crystal, space group, case, functional, calculated Eg (direct) [eV]
monoclinic FrBrCl, "C2/m, No. 12", P = 1 GPa, DD-r2SCANH, 4.375
rhombohedral Ge4SF6, "R3, No. 146", P = 4.5 GPa, N12-SX, 4.019